Simulation summary

wurtzite GaN (space group P63mc), P on N's site next to interstitial F, charge 0, spin 1/2, about Cs symmetry, nucleus: Ga with 3 N at 1.94 Å and 1 P at 2.25 Å, 2.25 Å from the atom with the most spin, mean of 2 alike by hybrid DFT (HSE06) (remark: this charge is never the stable one; the isotropic part lacks core polarization) -> isotropic ⁶⁹Ga hyperfine coupling a -12.0 MHz, axial ⁶⁹Ga hyperfine coupling b (A∥ = a + 2b) 2.76 MHz